Q: What does DFT-HSE06 give for Ag₂HK₃O₁₄P₄ (P1̄)?
A: The calculated electronic band gap is 2.47 eV.

Task: estimate the DFT-r2SCAN result for AlMn₂Mo (P4/mmm).
Answer: optical absorption per unit volume of a small spherical particle in water between 400 and 700 nm 9.7 μm²/μm³ and optical absorption per unit volume of a small spherical particle in water between 700 and 1350 nm 5.2 μm²/μm³

Q: What does r2SCAN+rVV10 give for CoPSrZn (P4/nmm)?
A: The bulk modulus K is 59 GPa.

Q: What does DFT-r2SCAN give for CPZr₂ (P6₃/mmc)?
A: The Bader volume averaged over Zr sites is 12.6 Å3, the Bader volume averaged over C sites is 15.7 Å3 and the Bader volume averaged over P sites is 22.4 Å3.